Simulation summary

rhombohedral In3B2As4Sb in R3m by DFT (r2SCAN) -> density 5.550 g/cm³, mean distance to the nearest neighbour 2.360 Å, lattice constant a 4.015 Å, lattice constant c 50.63 Å, mean distance from the In site to its 4 nearest neighbours 2.625 Å
tetragonal ScAgFr2Br2Cl4 in I4/mmm by DFT (r2SCAN) -> density 4.832 g/cm³, mean distance to the nearest neighbour 2.814 Å, lattice constant a 7.536 Å, lattice constant c 10.90 Å, mean distance from the Sc site to its 6 nearest neighbours 2.557 Å
cubic GaTi3 in Pm-3n by DFT (r2SCAN) -> density 5.483 g/cm³, mean distance to the nearest neighbour 2.602 Å, lattice constant a 5.055 Å, mean distance from the Ti site to its 14 nearest neighbours 2.938 Å
TiS2 in I41/amd by DFT (r2SCAN) -> density 3.089 g/cm³, mean distance to the nearest neighbour 2.387 Å, lattice constant a 4.827 Å, lattice constant c 10.34 Å, mean distance from the S site to its 3 nearest neighbours 2.410 Å; vs observed: TiS2 (P-3m1): density 3.22 g/cm³ (approximate)
trigonal ZnLiRbTe2 in P3m1 by DFT (r2SCAN) -> density 4.425 g/cm³, mean distance to the nearest neighbour 2.864 Å, lattice constant a 4.550 Å, lattice constant c 8.642 Å, mean distance from the Rb site to its 9 nearest neighbours 3.801 Å
rhombohedral In2Cd3O6 in R3m by hybrid DFT (HSE06) -> density 6.703 g/cm³, mean distance to the nearest neighbour 2.161 Å, lattice constant a 3.549 Å, lattice constant c 45.18 Å, mean distance from the Cd site to its 4 nearest neighbours 2.183 Å
tetragonal Pd2TaHf3 in P4mm by DFT (r2SCAN) -> density 13.66 g/cm³, mean distance to the nearest neighbour 2.854 Å, lattice constant a 3.156 Å, lattice constant c 11.34 Å, mean distance from the Ta site to its 14 nearest neighbours 3.059 Å
rhombohedral Bi3Ga2AlRb3H3 in R3 by DFT (r2SCAN) -> density 5.210 g/cm³, mean distance to the nearest neighbour 2.204 Å, lattice constant a 7.827 Å, lattice constant c 18.98 Å, mean distance from Al to its nearest neighbour 1.650 Å
V2CGe in R-3m by DFT (r2SCAN) -> density 6.447 g/cm³, mean distance to the nearest neighbour 2.186 Å, lattice constant a 2.965 Å, lattice constant c 18.94 Å, mean distance from the Ge site to its 12 nearest neighbours 2.836 Å; vs observed: V2CGe (P63/mmc): density 6.49 g/cm³ (theoretical density from lattice parameters)
monoclinic ordered Mg0.25Zn0.75GeO3 in C2 by DFT (r2SCAN) -> density 5.255 g/cm³, mean distance to the nearest neighbour 1.799 Å, lattice constant a 9.725 Å, lattice constant b 9.038 Å, lattice constant c 5.179 Å, β of the conventional cell 102.6 °
tetragonal InAsS4 in I-4 by DFT (r2SCAN) -> density 3.342 g/cm³, mean distance to the nearest neighbour 2.228 Å, lattice constant a 5.826 Å, lattice constant c 9.309 Å, mean distance from the As site to its 4 nearest neighbours 2.175 Å
gamma′-AlPt3, biaxial ε_∥ = -3.6%, (001) plane by DFT (r2SCAN) -> density 17.90 g/cm³, mean distance to the nearest neighbour 2.651 Å, shortest distance from Pt to its first shell of neighbours 2.651 Å, longest distance from Pt to its first shell of neighbours 2.756 Å, strain normal to the (001) plane 3.873 %; vs observed: unstrained AlPt3 (phase not stated): density 17.453 g/cm³ (X-ray)
monoclinic AlGa2N2Sb in Cm by DFT (PBEsol) -> density 5.715 g/cm³, mean distance to the nearest neighbour 2.075 Å, lattice constant a 12.52 Å, lattice constant b 3.161 Å, lattice constant c 5.027 Å, β of the conventional cell 112.6 °
tetragonal Ga3ZnCa in I-4m2 by DFT (r2SCAN) -> density 5.483 g/cm³, mean distance to the nearest neighbour 2.653 Å, lattice constant a 4.181 Å, lattice constant c 10.90 Å, mean distance from the Zn site to its 8 nearest neighbours 2.763 Å
tetragonal Ga2CuAg in I-4m2 by DFT (r2SCAN) -> density 8.451 g/cm³, mean distance to the nearest neighbour 2.769 Å, lattice constant a 3.916 Å, lattice constant c 7.967 Å, mean distance from the Ga site to its 12 nearest neighbours 2.785 Å
tetragonal Y4AsS3 in I4/mmm by DFT (r2SCAN) -> density 4.962 g/cm³, mean distance to the nearest neighbour 2.799 Å, lattice constant a 5.609 Å, lattice constant c 11.21 Å, mean distance from the As site to its 6 nearest neighbours 2.806 Å